Simulation summary

formula  symmetry  functional  result
HfPdZn4  P6/mmm  DFT-r2SCAN  N(EF) with SOC 0.26 per eV per atom
ordered Ba0.5Sr0.5MgSn  P-3m1  DFT-r2SCAN  N(EF) with SOC 0.10 per eV per atom
Ca2PdAu3In2  P3m1  DFT-r2SCAN  N(EF) with SOC 0.48 per eV per atom
Cr2TaTe6  C2/m  r²SCAN+rVV10  N(EF) with SOC 0.29 per eV per atom
Rh2PtAl3  P4/mmm  DFT-r2SCAN  N(EF) with SOC 0.48 per eV per atom; atomisation energy per atom including spin-orbit effects 5.48 eV per atom
LaZrSb  P4/nmm  r²SCAN+rVV10  N(EF) with SOC 0.53 per eV per atom
NbV4W  F-43m  DFT-r2SCAN  N(EF) with SOC 0.27 per eV per atom; atomisation energy per atom including spin-orbit effects 5.49 eV per atom
gamma-Ir2Zn11  -  DFT-r2SCAN  N(EF) with SOC 0.31 per eV per atom; atomisation energy per atom including spin-orbit effects 2.45 eV per atom
Ni2Te3Se  C2/m  r²SCAN+rVV10  N(EF) with SOC 0.51 per eV per atom
UPd2Si2  I4/mmm  DFT-r2SCAN  N(EF) with SOC 0.75 per eV per atom
Sr3Pt4Ge4  Immm  DFT-r2SCAN  N(EF) with SOC 0.39 per eV per atom
La2MgCoSb  P4/mmm  r²SCAN+rVV10  N(EF) with SOC 0.42 per eV per atom
PdBi  P6_3/mmc  DFT-r2SCAN  N(EF) with SOC 0.43 per eV per atom
Fe6PdPt5  Immm  DFT-r2SCAN  N(EF) with SOC 0.63 per eV per atom
Co2Pd2Pt  Immm  DFT-r2SCAN  N(EF) with SOC 0.71 per eV per atom
PdAuSb  I4mm  DFT-r2SCAN  N(EF) with SOC 0.34 per eV per atom